r2SCAN+rVV10 predicts that CaPb2Sn3Se6 (C2/m) has a mean Ca Bader volume of 14.2 Å3, a mean Pb Bader volume of 25.6 Å3, a mean Sn Bader volume of 23.7 Å3 and a mean Se Bader volume of 32.4 Å3.
r2SCAN with spin–orbit coupling predicts that V2Ba2OSe2F2 (I4/mmm, tetragonal) has a m_orb(V) for M ∥ c of -0.019 μ_B and a local orbital moment on V for spin quantisation along the a axis of -0.019 μ_B.
r2SCAN+U predicts that Ag3CrCl2F6 (C2/m) has a magnetic moment at the Cr site of 1.98 μ_B and a magnetic moment at the Cl site of -0.17 μ_B.
r2SCAN predicts that AlGa2InS6 (C2/c, monoclinic) has an atomic volume of 20.4 Å³/atom.
r2SCAN gives recoil-free γ-ray resonance absorption by iridium-193 in In5Ir2Hf4 (P2/m, monoclinic) an isomer shift at Ir nuclei with respect to a metallic Ir absorber of 1.42 mm/s.
r2SCAN gives In2Sc2La2O (I4/mmm, tetragonal) a nearest-neighbour Sc–O distance of 2.27 angstrom, a nearest-neighbour La–O distance of 2.76 angstrom and a nearest-neighbour Sc–In distance of 3.09 angstrom.
r2SCAN predicts that In6Zr5Y (Immm, orthorhombic) has an elastic tensor component C11 of 135 GPa, an elastic tensor component C12 of 71.7 GPa, an elastic tensor component C13 of 68.8 GPa, an elastic tensor component C22 of 130 GPa, an elastic tensor component C23 of 67.7 GPa and an elastic tensor component C33 of 134 GPa.
r2SCAN gives CuPtRhSc (F-43m, cubic) an average interband ε₂ between 800 and 2500 nm of 37.
r2SCAN gives Ta2Fe3Ru (P63/mmc) a B_0 of 198 GPa.
r2SCAN predicts that HgNd2O4 (C2/m, monoclinic) has an energy offset between the first and second valence bands of 0.06 eV.
r2SCAN+rVV10 predicts that BiHSe2O6 (Cc, monoclinic) has a K/G of 1.44, a v_l of 3.08 km s⁻¹, a transverse acoustic velocity of 1.85 km s⁻¹, a v_m of 2.05 km s⁻¹, a T_Debye of 252 K and a lower limit of lattice thermal conductivity of 0.65 W m⁻¹ K⁻¹.
r2SCAN predicts that Cu5Pd5Y2 (Pmmm, orthorhombic) has an ε_2 at 0.5 eV excluding the intraband (Drude) term of 77, an ε_2 at 0.75 eV excluding the intraband (Drude) term of 71, an ε_2 at 1 eV excluding the intraband (Drude) term of 38, an ε_2 at 1.25 eV excluding the intraband (Drude) term of 25, an ε_2 at 1.5 eV excluding the intraband (Drude) term of 20 and an ε_2 at 2 eV excluding the intraband (Drude) term of 16.